Simulation summary

At the r²SCAN level, Ni$_{6}$Pb$_{3}$As$_{5}$ (space group P$\bar{3}$m1) shows a bulk modulus of 67 GPa.
At the r²SCAN level, ThCoGa (space group P4/nmm) shows a modulus of elasticity in shear of 35 GPa and a Young's modulus E of 91 GPa.
At the r²SCAN level, a (21$\bar{3}$0)-oriented surface of Ti$_{2}$TaO$_{2}$N (space group P$\bar{6}$m2) (remark: perhaps lowered by a distortion) shows a specific surface energy of 2.07 J m⁻².
According to r2SCAN+rVV10, Cu$_{3}$Al$_{15}$TeS$_{23}$ (space group P1) has a total magnetic moment per atom of 0.00 μB/atom.
According to r2SCAN+rVV10, Mg2Be2Te3Se (space group C2) has a ΔH$_{f}$ of -0.81 eV/atom.
At the r2SCANh level, BaCd$_{26}$OS$_{26}$ (space group Fm$\bar{3}$m) shows a ΔH$_{f}$ of -0.81 eV/atom.
At the r²SCAN level, Mn$_{2}$SiB$_{2}$ (space group Cmmm) shows a bulk modulus of 176 GPa.
At the r²SCAN level, Ir10Cu4Au16Be10Al5 (space group I4/m) shows a ρ of 15.05 g/cm3, an energy relative to competing phases of 17 meV atom⁻¹, a cohesive energy (E$_{coh}$) of 4.82 eV/atom and a D(E$_{F}$) of 0.19 per eV per atom.
According to r2SCAN+rVV10, the (0001) surface of Cs3C8 (space group R-3m) has a specific surface energy of 0.29 J m⁻².
At the r²SCAN level, Li$_{6}$Ca$_{2}$PbO$_{6}$ (space group R$\bar{3}$) shows a total magnetic moment per atom of 0.00 μB/atom.
According to r²SCAN, LiSc$_{4}$Fe$_{3}$Ir$_{8}$ (space group Pm$\bar{3}$m) has a bulk modulus of 191 GPa.
According to r2SCAN+rVV10, a (001)-oriented surface of Gd$_{5}$IrTe$_{4}$ (space group I4/m) has a specific surface energy of 0.65 J m⁻².